Computed values

## Al2 B1 In1 P1 Sb3 (#38)
DFT-PBEsol results
mean P NN distance: 2.221 angstrom

## Al2 B2 N3 P1 (#44)
PBE+D3(BJ) results
mean P NN distance: 1.865 angstrom